Q: What does PBE give for the calcium lanthanum scandium oxide CaLaScO₄ [C2/m, monoclinic]?
A: The calculated VBM–CBM gap is 3.9 eV.

Q: What does r²SCAN, on the structure from r²SCAN give for sulvanite-type Cu₃NbSe₄?
A: The electronic contribution to the dielectric constant (r2SCAN) is 6.95.